DFT results

r2SCAN run on diamond cubic Si, complex of an indium substitutional and a platinum substitutional (In_{Si}–Pt_{Si}), charge -1 (remark: such values missed their lab check; one k-point can split like atoms by about 0.3 eV; the frozen core may make Si's shifts 10 to 20% too large) finished: silicon 2p initial-state core-level shift (CLS) in binding energy with respect to the pristine crystal, for the one atom with the lower value among 2 inequivalent types 3.9 Å from the center of the defect = -0.34 eV, initial-state Si 2p core-level shift (CLS, binding-energy scale) from pristine bulk for one atom in the shell 3.9 Å from the defect center, higher in value of the shell's 2 site classes = -0.18 eV, initial-state chemical shift of the silicon 2p binding energy for one atom 4.0 Å from the centre of the defect, referenced to the perfect lattice = -0.40 eV, silicon 2p initial-state core-level shift (CLS) in binding energy with respect to the pristine crystal, for the one atom with the lower value among 2 inequivalent types 4.1 Å from the center of the defect = -0.42 eV, Si 2p BE(defective) − BE(pristine), initial state only, 2-atom mean for the higher-valued of 2 kinds of site at 4.1 Å from the defect centre = -0.33 eV, initial-state EB(defective) − EB(pristine) for Si 2p, averaged over 2 atoms 4.2 Å from the defect center = -0.33 eV